| Formula | Method | Remark | Reaction enthalpy at 298 K [eV] |
|---|---|---|---|
| the reaction TiBr4(g) + 2 Si2H6(g) → TiSi2(s) + 2 SiBr2(g) + 6 H2(g) | ωB97M(2) with measured sublimation enthalpies and rev-vdW-DF2's formation energy of the solid | the same calculation in ωB97M-V missed its lab check | 1.83 |